Simulation summary

| compound | symmetry | case | theory | remark | work function [eV] |
|---|---|---|---|---|---|
| gamma′-trinickel aluminide | Pm-3m, no. 221 | (311) facet, film thickness 5.3 Å | HSE | doubtful | 4.31 |